When the point defect $\mathrm{N_{O}}$ (next to 1 Ti) in Ba2 O6 Ti1 Zr1 [P4mm] (1 in 24) is calculated with DFT (PBEsol), the substitution energy is 5.31 eV.